DFT results

Ni12P5 (I4/m) was studied in r²SCAN, where its electronic density of states at the Fermi level N(EF) equals 0.55 per eV per atom.

Ti3CO3 (P21/m) was studied in r²SCAN, where its spectral reflectance R(λ) at 450 nm equals 19 %, its spectral reflectance R(λ) at 550 nm equals 23 %, its spectral reflectance R(λ) at 633 nm equals 42 % and its spectral reflectance R(λ) at 650 nm equals 45 %.